DFT-r2SCAN run on Pt9ScTa2 (space group P4/mmm) (remark: metallic, and in good metals electrons carry most of the heat) finished: bulk over shear modulus = 2.50, longitudinal sound speed = 4.55 km/s, transverse sound speed = 2.32 km/s, mean sound speed = 2.60 km/s, Debye temperature = 310 K, minimum lattice thermal conductivity = 0.82 W/(m K)
DFT-r2SCAN run on CrSi4W (space group P4/mmm) (remark: metallic, and in good metals electrons carry most of the heat) finished: bulk over shear modulus = 1.12, longitudinal sound speed = 7.98 km/s, transverse sound speed = 5.10 km/s, mean sound speed = 5.60 km/s, Debye temperature = 717 K, minimum lattice thermal conductivity = 1.9 W/(m K)
DFT-r2SCAN run on ScCu5Al7 (space group Imm2) (remark: metallic, and in good metals electrons carry most of the heat) finished: bulk over shear modulus = 1.52, longitudinal sound speed = 6.83 km/s, transverse sound speed = 4.05 km/s, mean sound speed = 4.48 km/s, Debye temperature = 551 K, minimum lattice thermal conductivity = 1.4 W/(m K)
r2SCAN+rVV10 run on Cs3Sb2Sc (space group Ibam) finished: bulk over shear modulus = 2.20, longitudinal sound speed = 2.35 km/s, transverse sound speed = 1.25 km/s, mean sound speed = 1.40 km/s, Debye temperature = 116 K, minimum lattice thermal conductivity = 0.21 W/(m K)
DFT-r2SCAN run on C4Nb2ScTa (space group P2/m) (remark: metallic, and in good metals electrons carry most of the heat) finished: bulk over shear modulus = 1.35, longitudinal sound speed = 8.19 km/s, transverse sound speed = 5.00 km/s, mean sound speed = 5.52 km/s, Debye temperature = 731 K, minimum lattice thermal conductivity = 2.0 W/(m K)
DFT-r2SCAN run on Ba2InZn (space group Fm-3m) (remark: metallic, and in good metals electrons carry most of the heat) finished: bulk over shear modulus = 1.62, longitudinal sound speed = 2.91 km/s, transverse sound speed = 1.69 km/s, mean sound speed = 1.88 km/s, Debye temperature = 168 K, minimum lattice thermal conductivity = 0.32 W/(m K)
DFT-r2SCAN run on Co2CuFeN (space group P4/mmm) (remark: metallic, and in good metals electrons carry most of the heat) finished: bulk over shear modulus = 2.26, longitudinal sound speed = 6.31 km/s, transverse sound speed = 3.33 km/s, mean sound speed = 3.72 km/s, Debye temperature = 506 K, minimum lattice thermal conductivity = 1.5 W/(m K)
DFT-r2SCAN run on NbTa3Ti (space group C2/m) (remark: metallic, and in good metals electrons carry most of the heat) finished: bulk over shear modulus = 3.53, longitudinal sound speed = 4.37 km/s, transverse sound speed = 1.98 km/s, mean sound speed = 2.23 km/s, Debye temperature = 255 K, minimum lattice thermal conductivity = 0.68 W/(m K)